We ran r2SCAN ΔSCF on r2SCAN+rVV10 geometries on a surface Hf atom (bonded to 3 O and 4 F, and to N of the adsorbate; 2.0 Å below the adsorbate-free surface's top heavy atom) beside intact adsorbed HNMe2 on fluorinated (-111) facet of m-HfO2 (θ_F = 18.3 nm⁻²) (coverage 0.76 × 10¹⁴ cm⁻²) (remark: its lab check passed, but had no case like this; the surface is metastable, as it has a lower form; its calibration, in a metal, may not carry over; a bond of the surface opens; less sure for a transition metal in a compound) and found that its core-level Hf 4f7/2 binding energy (from the vacuum level of the adsorbate-free surface, calibrated to one measured line) is 24.78 eV.